First-principles data

| Formula | Space group | System | Method | Density of states within about 0.4 eV of the Fermi level [states/eV per atom] |
|---|---|---|---|---|
| In₂B₄As₃Bi₃ | #156 | on the lattice of In2B4As3Sb3 | r²SCAN | 0.059 |